When KVSe<sub>2</sub>O<sub>8</sub> (C2/m, No. 12) is calculated with HSE06, the calculated E<sub>g</sub> is 2.9 eV.
We ran PBEsol on chromium arsenide (CrAs<sub>2</sub>) (P-6m2, No. 187) and found that its C<sub>44</sub> is 58.94 GPa, its ν<sub>VRH</sub> is 0.293, its isotropic aggregate V<sub>P</sub> is 5.220 km/s, its v<sub>t</sub> (polycrystal) is 2.822 km/s and its θ<sub>D</sub> from elastic constants is 366.6 K.